Calculated properties

Crystal, System, Theory, Remark, Result
"elementary step PH3* → PH2* + H* on the Al/Cu-terminated η2-CuAl(001) surface, with cell axes ordered b < c < a", -, RPBE//rev-vdW-DF2, -, barrier height from the adsorbed reactant to the transition state 0.58 eV; ETS relative to the gas-phase reactant 0.31 eV
bare monoclinic HfO2(001), "surface Hf atom (bonded to 6 O, and to F of the adsorbate; 1.1 Å below the adsorbate-free surface's top heavy atom; Hf-O 1.97 to 2.62 Å, Hf-adsorbate F 2.16 Å) beside reacted hexafluorobutadiene (split into C4F4 (on Hf and O) and 2 × F (on Hf)), coverage 0.95 per nm²", r2SCAN ΔSCF on r2SCAN+rVV10 geometries, "its lab check passed, but had no case like this; the surface is metastable, as it has a lower form; its calibration, in a metal, may not carry over; other products may be lower; less sure for a transition metal in a compound", binding energy Eb of the hafnium 4f7/2 level with respect to the vacuum level of the surface without adsorbates (calibrated to one measured line) 21.82 eV
amorphous InZnO_x (In/Zn = 1/5), "Zn atom (bonded to 4 O; 3.93 Å from the defect) at interstitial H (charge -1; as H on metal; nearest metals Zn at 1.7 Å, Zn at 1.7 Å, Zn at 2.9 Å, Zn at 3.1 Å and Zn at 3.2 Å)", r2SCAN, "not checked against measurements; a learned potential made the glass; usually not the lowest form at this charge; without the cell's charged background, about 0.2 eV higher per unit of positive charge; with the core hole its sign may differ", "initial-state ΔBE(Zn 1s) vs. the Zn mean in the defect-free film -0.33 eV; Zn 1s binding energy shift in the initial-state approximation, relative to the same atom without the defect -0.05 eV"
copper substituting for scandium at the coincidence interface of Al3Sc(111) with Si-terminated zinc-blende (3C) SiC(111), "solute coverage 1 atom per 1.16 nm², 4:13 coincidence cell, 13.9° rotation, SiC strained 4.1% and 4.1%", r2SCAN, "not checked against measurements; an idealized interface, with no sites tried inside the SiC; the conductor would break within itself first", surface segregation energy of a substitutional solute from bulk Al3Sc onto the Al3Sc fracture surface (< 0 when bound) -0.69 eV
adsorbed 6-atom W cluster on the clean hexagonal La2O3 (0001) facet, "lowest-energy 2D structure, lying flat", r2SCAN+rVV10, the flat form isn't level, d_min(W-W) in the cluster 2.31 angstrom; distance to the nearest surface O atom 2.00 angstrom; net Bader charge of the cluster 1.03 e; cluster net spin magnetic moment from Hirshfeld analysis 0.0 Bohr magnetons; adhesion energy relative to the free cluster frozen in its supported geometry (positive = bound) 10.39 eV
aqueous oxidation of the Si-Si bond of Si(OH)3-SiH2BH3⁻ (a cluster model of boron-doped silicon) by H2O2, "3 addl. explicit H2O, 1 M etchant, alt. path (not lowest found), stepwise oxidation", r2SCAN-D4/SMD//B3LYP-D4, this method missed its lab check, "ΔG‡(25 °C, largest rise from reactants or any earlier minimum) 76.2 kJ mol⁻¹"
SrTiO3 (amorphous), "reaction Sr-O + H2 → Sr-H + H-O of one molecule with one Sr-O bond, site picked for a low product: 2.47 Å bond, attacked Sr coordinated by 8 O, leaving O coordinated by 1 Ti and 2 Sr at 102°, 117° to the bond", PBE0-D3(BJ) on r2SCAN+rVV10 geometries, the same calculation in r2SCAN+rVV10 missed its lab check on reaction energies; a learned potential made the glass; other bonds change too; the search is unsure in glasses with a metal; reducing the cations instead may be far more favourable; the attacked bond doesn't fully break, "net reaction energy E_rxn (reference: molecule in vacuum and empty glass matrix, negative values favorable) -0.14 eV"
pristine α-Al2O3(1-102), "ordered monolayer of the phosphonic acid C12H27O3P (R-PO(OH)2 → RPO3H* + H*, R = dodecyl, H* on a surface anion), areal density 4.11 nm⁻², 1-molecule supercell", rev-vdW-DF2, this kind of calculation missed its lab check; such tilts were far too large, tilt angle of the tails relative to the surface normal 45 degrees
P-on-In defect near the interface of Al2O3 on an In-terminated InP(001) substrate, "3.0 Å deep in InP, measured from interface 1 (upper cation-terminated (001) face of InP against Al2O3), 4 P neighbours", TASK, one site in one model; shallow levels aren't counted; includes a wider rearrangement of the stack, energetically favoured charge state with EF at the top of the InP valence band 2 e; charge state with the lowest formation energy for EF at the CBM of InP 0.00 e
"La/H co-substituted polar orthorhombic Hf0.5Zr0.5O2, La at 3.12% of the cation sublattice and H at 1.56% of the anion sublattice", "cell relaxed to zero stress, single Zr16Hf15LaO63H SQS, lowest-energy polarization inversion path found with no imposed uniformity, 32 f.u.", PBEsol, not checked against measurements, ferroelectric switching barrier 56.6 meV per formula unit
"initially bare cubic TaN(100), then modified (added O: 1.3 per nm²)", "recoil ejection of O from the surface, outermost O atom with 1 O-Ta bond to the surface, recoil along the outward surface normal, 0.77 nm² cell, 0 K", RPBE on r2SCAN geometries, not checked against measurements, single-point removal energy of neutral O with no geometry optimization 8.56 eV
gaseous Bi(NH2)3, name: triamidobismuth, binary-encounter-Bethe (BEB) theory on G0W0 levels//ωB97X-D3(BJ), not checked against measurements, electron-impact ionisation rate coefficient for Maxwellian electrons at kT = 2 eV 6.1e-16 m³/s; electron-impact ionisation rate coefficient for Maxwellian electrons at kT = 3 eV 4.2e-15 m³/s; electron-impact ionisation rate coefficient for Maxwellian electrons at kT = 5 eV 2.3e-14 m³/s; electron-impact ionisation rate coefficient for Maxwellian electrons at kT = 10 eV 1.1e-13 m³/s